According to DFT-r2SCAN, Hg3SeTe2 (I-4m2) has a lowest optical phonon at the zone centre (negative if imaginary) of 15.22 cm⁻¹.

At the PET-OMAD-S (machine-learned potential) level, hexagonal Zr$_{6}$AlSi (P$\bar{6}$m2, no. 187) shows a lowest optical phonon at the zone centre (negative if imaginary) of 76.84 cm⁻¹.

At the DFT-PBEsol level, monoclinic Mo$_{5}$CrN$_{6}$ (C2/m, no. 12) shows a lowest optical phonon at the zone centre (negative if imaginary) of -209.2 cm⁻¹.

According to PET-OMat-S (machine-learned potential), cubic Pb$_{2}$ZnWO$_{6}$ (Fm$\bar{3}$m, no. 225) has a lowest optical phonon at the zone centre (negative if imaginary) of -144.7 cm⁻¹.

At the DFT-PBEsol level, hexagonal SrPd$_{3}$Au$_{2}$ (P6/mmm, no. 191) shows a lowest optical phonon at the zone centre (negative if imaginary) of 41.62 cm⁻¹, a reflectance at 589 nm of 59.59 %, a refractive index at 589 nm of 2.565, an extinction coefficient at 589 nm of 3.561 and an extinction coefficient at 193 nm of 1.506.

According to PET-OMat-S (machine-learned potential), tetragonal Ta$_{4}$Os (I4/m, no. 87) has a lowest optical phonon at the zone centre (negative if imaginary) of 118.6 cm⁻¹.

At the GFN1-xTB (tight binding) level, trigonal Al$_{2}$PAs (P3m1, no. 156) shows a lowest optical phonon at the zone centre (negative if imaginary) of 44.47 cm⁻¹.

At the DFT-PBEsol level, CaPdPtGe2 (I-4m2) shows a lowest optical phonon at the zone centre (negative if imaginary) of 63.09 cm⁻¹.